Crystal, Method, Remark, Result
gaseous Al(CH3O)(CH3)2, ωB97X-D3(BJ), -, dipole moment 1.07 D
gas-phase abstraction pathway from TiF₄ + SiH₃ to TiF₃ + SiH₃F, PBE0-D3(BJ)//ωB97X-D3(BJ), the same calculation in ωB97M-V missed its lab check on activation energies, "activation enthalpy at 298 K (from separated reactants, doublet path) 21.1 kJ/mol"